First-principles data

| crystal | symmetry | functional | result |
|---|---|---|---|
| Ba<sub>6</sub>YMnB<sub>6</sub>O<sub>18</sub> | P-1 | Boltzmann equation in r2SCAN+U | share of the lattice thermal conductivity that is tunnelling between modes at 300 K by the Boltzmann equation in r2SCAN+U 13.10 %; mean width of the phonons, as a share of their frequency, at 300 K by the Boltzmann equation in r2SCAN+U 2.31 % |
| Zr2MoO6 | P-1 | Boltzmann equation in r2SCAN+U | share of the lattice thermal conductivity that is tunnelling between modes at 300 K by the Boltzmann equation in r2SCAN+U 2.27 %; mean width of the phonons, as a share of their frequency, at 300 K by the Boltzmann equation in r2SCAN+U 1.38 % |
| alpha-MnO<sub>2</sub> | - | Boltzmann equation in r2SCAN+U | share of the lattice thermal conductivity that is tunnelling between modes at 300 K by the Boltzmann equation in r2SCAN+U 0.00 %; mean width of the phonons, as a share of their frequency, in r2SCAN+U at 300 K 0.4 % |
| Fe<sub>2</sub>GeO<sub>4</sub> | Fd-3m | Boltzmann equation in r2SCAN+U | share of the lattice thermal conductivity that is tunnelling between modes at 300 K by the Boltzmann equation in r2SCAN+U 4.44 %; mean width of the phonons, as a share of their frequency, in r2SCAN+U at 300 K 1.7 % |
| ilmenite-type VCuO<sub>3</sub> | R-3 | Boltzmann equation in r2SCAN+U | share of the lattice thermal conductivity that is tunnelling between modes at 300 K by the Boltzmann equation in r2SCAN+U 15.00 %; ratio of the best direction's lattice thermal conductivity to the worst's at 300 K by the Boltzmann equation in r2SCAN+U 1.90; lattice thermal conductivity in its worst direction at 300 K by the Boltzmann equation in r2SCAN+U 2.20 W/(m K); mean width of the phonons, as a share of their frequency, at 300 K by the Boltzmann equation in r2SCAN+U 4.70 %; mean lattice thermal conductivity at 300 K by the Boltzmann equation in r2SCAN+U 3.52 W/(m K) |
| VCaO<sub>2</sub> | R-3m | Boltzmann equation in r2SCAN+U | share of the lattice thermal conductivity that is tunnelling between modes at 300 K by the Boltzmann equation in r2SCAN+U 0.38 %; mean width of the phonons, as a share of their frequency, at 300 K by the Boltzmann equation in r2SCAN+U 0.69 % |
| VGa<sub>2</sub>O<sub>4</sub> | Imma | Boltzmann equation in r2SCAN+U | share of the lattice thermal conductivity that is tunnelling between modes at 300 K by the Boltzmann equation in r2SCAN+U 1.60 %; mean width of the phonons, as a share of their frequency, at 300 K by the Boltzmann equation in r2SCAN+U 1.10 % |
| Mn<sub>2</sub>OF<sub>3</sub> | Imma | Boltzmann equation in r2SCAN+U | share of the lattice thermal conductivity that is tunnelling between modes at 300 K by the Boltzmann equation in r2SCAN+U 11.40 %; mean width of the phonons, as a share of their frequency, in r2SCAN+U at 300 K 3.5 % |
| V<sub>4</sub>MgO<sub>10</sub> | P-1 | Boltzmann equation in r2SCAN+U | share of the lattice thermal conductivity that is tunnelling between modes at 300 K by the Boltzmann equation in r2SCAN+U 4.87 %; mean width of the phonons, as a share of their frequency, at 300 K by the Boltzmann equation in r2SCAN+U 1.81 % |
| double perovskite TiNiLa<sub>2</sub>O<sub>6</sub> | - | Boltzmann equation in r2SCAN+U | share of the lattice thermal conductivity that is tunnelling between modes at 300 K by the Boltzmann equation in r2SCAN+U 10.61 %; mean width of the phonons, as a share of their frequency, at 300 K by the Boltzmann equation in r2SCAN+U 2.92 % |
| MnCr2O4 | Fd-3m | Boltzmann equation in r2SCAN+U | share of the lattice thermal conductivity that is tunnelling between modes at 300 K by the Boltzmann equation in r2SCAN+U 1.49 %; mean width of the phonons, as a share of their frequency, at 300 K by the Boltzmann equation in r2SCAN+U 0.51 % |
| Nb<sub>2</sub>Ni<sub>4</sub>O<sub>9</sub> | P-3c1 | Boltzmann equation in r2SCAN+U | share of the lattice thermal conductivity that is tunnelling between modes at 300 K by the Boltzmann equation in r2SCAN+U 7.71 %; mean width of the phonons, as a share of their frequency, at 300 K by the Boltzmann equation in r2SCAN+U 2.34 % |
| clinopyroxene CoCaSi<sub>2</sub>O<sub>6</sub> | - | Boltzmann equation in r2SCAN+U | share of the lattice thermal conductivity that is tunnelling between modes at 300 K by the Boltzmann equation in r2SCAN+U 7.79 %; mean width of the phonons, as a share of their frequency, at 300 K by the Boltzmann equation in r2SCAN+U 1.50 % |
| CoTi2O5 | Cmcm | Boltzmann equation in r2SCAN+U | share of the lattice thermal conductivity that is tunnelling between modes at 300 K by the Boltzmann equation in r2SCAN+U 7.51 %; mean width of the phonons, as a share of their frequency, at 300 K by the Boltzmann equation in r2SCAN+U 2.96 % |
| BaNd2NiO5 | Immm, No. 71 | Boltzmann equation in r2SCAN+U | share of the lattice thermal conductivity that is tunnelling between modes at 300 K by the Boltzmann equation in r2SCAN+U 20.00 %; mean width of the phonons, as a share of their frequency, at 300 K by the Boltzmann equation in r2SCAN+U 7.20 % |
| K2Cu3Ge5O14 | P-1 | Boltzmann equation in r2SCAN+U | share of the lattice thermal conductivity that is tunnelling between modes at 300 K by the Boltzmann equation in r2SCAN+U 21.00 %; mean width of the phonons, as a share of their frequency, at 300 K by the Boltzmann equation in r2SCAN+U 3.30 % |
| La4Cu3MoO12 | P21/m | Boltzmann equation in r2SCAN+U | share of the lattice thermal conductivity that is tunnelling between modes at 300 K by the Boltzmann equation in r2SCAN+U 25.19 %; mean width of the phonons, as a share of their frequency, at 300 K by the Boltzmann equation in r2SCAN+U 3.70 % |
| VMgO<sub>3</sub> | Cmcm | Boltzmann equation in r2SCAN+U | share of the lattice thermal conductivity that is tunnelling between modes at 300 K by the Boltzmann equation in r2SCAN+U 2.65 %; mean width of the phonons, as a share of their frequency, at 300 K by the Boltzmann equation in r2SCAN+U 1.66 % |
| ZnNiSi2O6 | C2/c | Boltzmann equation in r2SCAN+U | share of the lattice thermal conductivity that is tunnelling between modes at 300 K by the Boltzmann equation in r2SCAN+U 6.71 %; mean width of the phonons, as a share of their frequency, at 300 K by the Boltzmann equation in r2SCAN+U 1.77 % |
| Ba2SrY2Cu2PtO10 | C2/m | Boltzmann equation in r2SCAN+U | share of the lattice thermal conductivity that is tunnelling between modes at 300 K by the Boltzmann equation in r2SCAN+U 10.29 %; mean width of the phonons, as a share of their frequency, at 300 K by the Boltzmann equation in r2SCAN+U 2.02 % |
| CoPO<sub>4</sub> | Cc | Boltzmann equation in r2SCAN+U | share of the lattice thermal conductivity that is tunnelling between modes at 300 K by the Boltzmann equation in r2SCAN+U 33.98 %; mean width of the phonons, as a share of their frequency, in r2SCAN+U at 300 K 7.3 % |
| V<sub>2</sub>S<sub>3</sub>O<sub>12</sub> | P2<sub>1</sub>/c | Boltzmann equation in r2SCAN+U | share of the lattice thermal conductivity that is tunnelling between modes at 300 K by the Boltzmann equation in r2SCAN+U 41.00 %; mean width of the phonons, as a share of their frequency, in r2SCAN+U at 300 K 3.7 % |
| MnZnF<sub>6</sub> | R-3 | Boltzmann equation in r2SCAN+U | share of the lattice thermal conductivity that is tunnelling between modes at 300 K by the Boltzmann equation in r2SCAN+U 5.72 %; mean width of the phonons, as a share of their frequency, at 300 K by the Boltzmann equation in r2SCAN+U 2.95 % |
| V<sub>3</sub>Li<sub>4</sub>OF<sub>11</sub> | P1 | Boltzmann equation in r2SCAN+U | share of the lattice thermal conductivity that is tunnelling between modes at 300 K by the Boltzmann equation in r2SCAN+U 39.10 %; mean width of the phonons, as a share of their frequency, at 300 K by the Boltzmann equation in r2SCAN+U 5.58 % |